* LiCu2FeAl2O6 [R-3m]: r²SCAN+U E_f -2.21 eV/atom
* Ta3CN [#156]: r²SCAN E_f -0.79 eV/atom
* Ti3CrO [Pm-3m]: r²SCAN E_f -1.09 eV/atom
* Mo4HfC5 [#166]: PBEsol E_f -0.34 eV/atom
* Pt2WO5 [P1]: r²SCAN E_f -1.31 eV/atom
* Cs2KAu3Bi2 [P21/m]: r²SCAN E_f -0.45 eV/atom
* MgZr2SnO6 [Pc]: r²SCAN+rVV10 E_f -3.11 eV/atom
* VFeSiO5 [#91]: r²SCAN+U E_f -2.48 eV/atom
* Ru2NdO5 [#62]: r²SCAN E_f -1.91 eV/atom
* CrBF6 [#2]: r²SCAN+U E_f -3.01 eV/atom
* Si2O3I2 [#37]: r²SCAN+rVV10 E_f -2.04 eV/atom
* Mn2CoO5 [#6]: r²SCAN+U E_f -1.73 eV/atom
* Cu2FeMg [#1]: r²SCAN E_f -0.06 eV/atom
* W3Sr [#223]: r²SCAN E_f 1.71 eV/atom
* BaV6O16 [Cm]: r²SCAN+U E_f -2.42 eV/atom
* Ag2CoGe2Te5 [Pca21]: r²SCAN+rVV10 E_f -0.06 eV/atom
* Ga7Ni12GeAs4 [#187]: r²SCAN E_f -0.32 eV/atom
* IrRu2O7 [#14]: r²SCAN+rVV10 E_f -1.03 eV/atom
* V2CaO6 [#64]: r²SCAN+rVV10 E_f -2.85 eV/atom [lab value: V2CaO6 (C2/m): formation enthalpy = -2335.5 kJ/mol (298 K)]
* Mo2ZnO5 [#156]: r²SCAN E_f -2.00 eV/atom
* wurtzite MgO [#186]: r²SCAN+rVV10 E_f -2.89 eV/atom [lab value: MgO (periclase, Fm-3m): formation enthalpy = -143.84 kcal/mol]
* WTl2O6 [#150]: B3LYP E_f -1.33 eV/atom
* OsCrSr2O6 [#164]: r²SCAN+U E_f -2.45 eV/atom
* YZnGaO4 [C2]: r²SCAN E_f -2.59 eV/atom